Zr(NEtMe)4 adsorbed on Si(100)-(2×1), with one NH2 and one H on each dimer, and every NH2 on the same side of the row, coverage 0.42 per nm², intact
functional: r2SCAN+rVV10
shortest bond from adsorbate Zr to surface N: 2.61 Å
shortest hydrogen bond (N-H···N, from the surface's H to the acceptor): 2.10 Å
largest change in Zr-N bond length on adsorption: 0.068 Å
largest change in C-N bond length on adsorption: 0.015 Å
largest change in C-H bond length on adsorption: -0.011 Å